formula, symmetry, system, functional, cell spin magnetic moment [μ_B], highest spin moment of any atom [μ_B]
BaSr3F8, Pm-3m, "neutral F vacancy, 24-atom cell", DFT-r2SCAN, 1, 0.034